Simulation summary

RuRhMoW [#47]
functional: r²SCAN
D(E) averaged from about 0.2 eV below to about 0.2 eV above E_F: 0.740 states/eV per atom
mean Fermi speed: 5.987 10⁵ m/s
unscreened plasma energy averaged over polarisation directions: 7.748 eV
(ρλ)_avg over directions: 6.050 10⁻¹⁶ Ω m²